First-principles data

r2SCAN gives an O atom (bonded to 2 In and 1 Ga; 4.00 Å from the defect) at an O vacancy holding one H (charge +1; as H on metal; the missing O was bonded to 4 In; nearest metals In at 2.0 Å, In at 2.1 Å, In at 2.2 Å, In at 2.8 Å and In at 3.7 Å) in In-Ga-Zn oxide (amorphous, 4:1:1 metal atomic ratio) (remark: not checked against measurements; a learned potential made the glass; without the cell's charged background, about 0.2 eV higher per unit of positive charge; with the core hole its sign may differ) an initial-state O 1s binding-energy shift (relative to its element's mean in the defect-free film) of -0.09 eV and an initial-state O 1s binding-energy shift (relative to the same atom without the defect) of -0.50 eV.
HSE06 (relaxed in HSE06) predicts that interstitial O in amorphous Ga2O3 (at a site where it rests at charge 0 as a peroxide ion, with O bonded to Ga at 1.93 Å, Ga at 2.05 Å, and O bonded to Ga at 1.85 Å, Ga at 2.02 Å, Fermi level at the conduction band minimum, against ½O2) (remark: a learned potential made the glass; not checked against measurements, and a related check on crystals missed; one site in one model) has a formation energy (charge 0) of 1.26 eV, a formation energy (charge -1) of -0.19 eV and a formation energy (charge -2) of -2.41 eV.
RPBE//rev-vdW-DF2 predicts that the C54-TiSi$_{2}$(111) surface step SiH$_{4}$(a) → SiH$_{3}$(a) + H(a) (Si-terminated, 3.7 N(CH$_{3}$)$_{2}$/nm² preadsorbed) (1.36 nm² cell) (remark: an adsorbed state may be short-lived; it may split as it lands; the barrier may be far too high, as the top wasn't joined to the reactant; no saddle, as the path falls straight to the products; the reactant is unbound in this method, so this means little) has an energy of the proposed path's top above the adsorbed reactant of 1.14 eV.
ωB97M-V/C-PCM//B3LYP-D4 gives the aqueous cleavage of the Si-N bond of Si(NH2)(OH)2-NHSiH3 (a cluster model of silicon nitride) by HF (3 further explicit waters, etchant at 1 mol/L, associative path) (remark: this method missed its lab check; the change with temperature is unreliable; probably overstates the barrier, as another protonated group would leave first; ωB97M-V's Si-N barriers are far below those from measured etch rates) a log10 of the Eyring rate per bond in s⁻¹ (80 °C, 1 mol/L of etchant) of 3.6.
ωB97M(2)//PBE0-D3(BJ) gives the gas-phase reaction P(SiH3)Cl2 → PCl2 + SiH3 a bond dissociation enthalpy at 298 K of 256.4 kJ/mol.
PBE0-D3(BJ)/SMD//B3LYP-D4 with no outer waters gives the conversion of [ZrF$_{4}$(H$_{2}$O)$_{4}$] to [ZrF$_{5}$(H$_{2}$O)]⁻ in water by uptake of one F⁻ ion and loss of 3 H$_{2}$O (remark: the same calculation in ωB97M-V/SMD missed its lab check; the method's mean absolute error on like measurements is 8.8 log units) a log10 of the binding constant at 25 °C of 24.6.
HSE06 on r²SCAN+rVV10 geometries predicts that polar orthorhombic ZrO$_{2}$ (space group 29) with a cation-site Ti fraction of 6.25% ((001) film at 0% biaxial strain, one quasi-random Zr30Ti2O64 cell, uniform polarization reversal with the polar and spacer layers swapping roles) (remark: not checked against measurements) has a switching barrier of 32.9 meV per formula unit.
LDA predicts that a rutile-based superlattice of TiO$_{2}$ and SnO$_{2}$ layered parallel to the (001) plane (5 and 1 cation planes in turn, stress-free, space group Cmcm, the ideal rutile cell's axes a ≤ b, single domain at 0 K and fixed strain) (remark: the same calculation in r2SCAN+rVV10 missed its lab check; the rutile cell can't hold a distortion that may lower it; undoped rutile TiO2 comes out much too soft) has a permittivity between fields of ±1 MV/cm (normal to the layers) of 168, a polarization induced by 1 MV/cm (normal to the layers) of 14.81 μC/cm² and an energy density stored at 1 MV/cm (normal to the layers) of 6.46 J/cm³.
rev-vdW-DF2 gives the reaction AlH3I* + TaI4* → TaHI4* + AlH2I* on Al-terminated Al3Ta(110) (remark: this method puts whole depositions too far uphill) a reaction energy (each species adsorbed separately) of -0.02 eV.
LDA gives TiO$_{2}$:Si (rutile, 1 Si_Ti in 8 f.u.) ((001) film at 0% biaxial strain, space group C2/m, the ideal rutile cell's axes a ≤ b, single domain at 0 K and fixed strain) (remark: the same calculation in r2SCAN+rVV10 missed its lab check; undoped rutile TiO2 comes out much too soft) a lowest principal static permittivity of 77.3, a middle principal static permittivity of 83.6 and a highest principal static permittivity of 123.
LAK + Boltzmann transport with a constant mean free path gives orthorhombic NiTiAs (space group Pnma) (r2SCAN structure, axes b < a < c) (remark: the same calculation in r2SCAN missed its lab check; a component's sign depends on the scattering that is assumed) an ordinary weak-field Hall coefficient at 295 K (negative if electron-like) (field along a) of 2.79 ×10⁻¹⁰ m³/C, an ordinary weak-field Hall coefficient at 295 K (negative if electron-like) (field along b) of 1.38 ×10⁻¹⁰ m³/C, an ordinary weak-field Hall coefficient at 295 K (negative if electron-like) (field along c) of 0.618 ×10⁻¹⁰ m³/C and an ordinary weak-field Hall coefficient at 295 K (negative if electron-like) (averaged over directions) of 1.60 ×10⁻¹⁰ m³/C.
HSE06 + transition-state theory with r²SCAN prefactors predicts that interstitial hydrogen in low-density amorphous InGaZnO$_{4}$ (4.75 g/cm³) (remark: a learned potential made the glass; the activation energy is too high, to judge by measurements) has a standard deviation over samples of the activation energy of the defect's diffusivity (charge +1, 100 to 400 °C) of 0.23 eV.
r2SCAN gives Si substituting for Co at the coincidence interface of Si-terminated CoSi2(111) with Ta-terminated WC-type TaN(0001) (one antisite atom per 0.86 nm², matched at 7:12 surface cells, rotated by 10.9°, TaN strained by -2.2% and -2.2%) (remark: not checked against measurements; an idealized interface, with no sites tried inside the TaN; the conductor would break within itself first) a free-surface segregation energy from a substitutional site in bulk CoSi2 (negative if bound) (antisite atom on the CoSi2 fracture surface) of -1.42 eV.
r²SCAN-D4//ωB97X-D3(BJ) gives an intermediate in the gas-phase formation of Ti(C$_{2}$H$_{5}$)Br$_{3}$ and Al(C$_{2}$H$_{5}$)$_{2}$Br from TiBr$_{4}$ and Al(C$_{2}$H$_{5}$)$_{3}$ via ligand exchange (singlet, with both the old and the new bonds) (remark: not checked against measurements) an enthalpy at 298 K relative to the separated reactants of -39.2 kJ/mol.
ωB97M-V/C-PCM//B3LYP-D4 predicts that acid attack by aqueous H$_{3}$O⁺ on the silicon nitride model cluster Si(OH)$_{3}$-NH$_{2}$ with hydrolysis of its Si–N bond (6 further explicit waters, etchant at 1 mol/L, associative path) (remark: this method missed its lab check) has a Gibbs energy of the reactant complex relative to the separated reactants (25 °C) of -18.1 kJ/mol, a Gibbs energy of the first transition state relative to the separated reactants (Si-O forms, 25 °C) of -5.4 kJ/mol, a Gibbs energy of the first intermediate relative to the separated reactants (adduct, 25 °C) of -18.7 kJ/mol, a Gibbs energy of the second intermediate relative to the separated reactants (adduct, 25 °C) of -6.7 kJ/mol, a Gibbs energy of the third transition state relative to the separated reactants (Si-N breaks, 25 °C) of 6.3 kJ/mol and a Gibbs energy of the product complex relative to the separated reactants (25 °C) of -89.2 kJ/mol.
r2SCAN gives Cl on O's site in ceria (CeO2) (space group Fm-3m) (remark: this charge state isn't settled) a distance from the Cl atom to its nearest neighbour, Ce (charge 0) of 2.60 Å and a displacement of the Cl atom from the lattice site (charge 0) of 0.03 Å.